Computed values

crystal & system & method & remark & log10 of an upper bound on the rate constant in s⁻¹ (300 °C, in 100 Pa of N2) \\
\hline
gas-phase reaction Ru(CO)5 → Ru(CO)4 + CO & - & a collision-limit estimate on r2SCAN-D4//PBE0-D3(BJ) with Lindemann falloff & not checked against measurements & 4.2 \\
the gas-phase reaction Al(CH3CH(CH3)O)Cl2 → Al(CH3CH(CH3)O)Cl + Cl & - & a collision-limit estimate on ωB97M(2)//PBE0-D3(BJ) with Lindemann falloff & not checked against measurements & -27.2 \\
the gas-phase reaction AlH2(MeCp) → AlH + cyclo[C(CH3)CHCH2CHCH] & - & transition-state theory on CCSD(T)//PBE0-D3(BJ) with Lindemann falloff & the same calculation in ωB97M-V missed its lab check on main-group rates; a bond opens before this saddle, over an unknown barrier & -6.4 \\
gas-phase reaction CH2CHNH2 → CH2CHNH + H & - & a collision-limit estimate on CCSD(T)//PBE0-D3(BJ) with Lindemann falloff & not checked against measurements & -17.3 \\
gas-phase reaction Ru(CH3)Cp(CO)2 → Ru(CH3)Cp(CO) + CO & - & a collision-limit estimate on ωB97M-V//PBE0-D3(BJ) with Lindemann falloff & not checked against measurements & 1.1 \\
the gas-phase reaction AlH2(CH3CH(CH3)O) → AlH3 + CH3C(CH3)O & - & transition-state theory on PBE0-D3(BJ) with Lindemann falloff & the same calculation in ωB97M-V missed its lab check on main-group rates; the saddle lies below the separated products & 0.7 \\
the gas-phase reaction NbF3 → NbF2 + F & - & a collision-limit estimate on ωB97M(2)//PBE0-D3(BJ) with Lindemann falloff & not checked against measurements; a ground state's spin is unsure & -35.6 \\
gas-phase reaction Al(CH3O)Cl2 → Al(CH3O)Cl + Cl & - & a collision-limit estimate on CCSD(T)//PBE0-D3(BJ) with Lindemann falloff & not checked against measurements & -27.4 \\
gas-phase reaction Al(CH3CH(CH2)CH3)Br2 → Al(CH3CHCH2)Br2 + CH3 & - & a collision-limit estimate on r2SCAN-D4//PBE0-D3(BJ) with Lindemann falloff & not checked against measurements & -7.4 \\
gas-phase reaction CH2CHNH2 → CH2CH + NH2 & - & a collision-limit estimate on r2SCAN-D4//PBE0-D3(BJ) with Lindemann falloff & not checked against measurements & -18.9 \\
gas-phase reaction Ru(CH2CHCHCH2)(CO)3 → Ru(CO)3 + CH2CHCHCH2 & - & a collision-limit estimate on CCSD(T)//PBE0-D3(BJ) with Lindemann falloff & not checked against measurements & -5.1 \\
gas-phase reaction RhCl3 → RhCl2 + Cl & - & a collision-limit estimate on PBE0-D3(BJ) with Lindemann falloff & not checked against measurements; a ground state's spin is unsure; the products need a change of spin & -5.7 \\
gas-phase reaction Mo(PF3)6 → Mo(PF3)5 + PF3 & - & a collision-limit estimate on PBE0-D3(BJ) with Lindemann falloff & not checked against measurements & 3.7 \\
gas-phase reaction Rh(cod)Cp → Rh(cod) + Cp & cod: 1,5-cyclooctadiene & a collision-limit estimate on r2SCAN-D4//PBE0-D3(BJ) with Lindemann falloff & not checked against measurements & -14.3 \\
gas-phase reaction SiClI3 → SiClI2 + I & - & a collision-limit estimate on CCSD(T)//PBE0-D3(BJ) with Lindemann falloff & not checked against measurements & -9.9 \\
gas-phase reaction CH3CH(CH3)CH3 → CH3C(CH3)CH3 + H & - & a collision-limit estimate on ωB97M(2)//PBE0-D3(BJ) with Lindemann falloff & not checked against measurements & -19.3 \\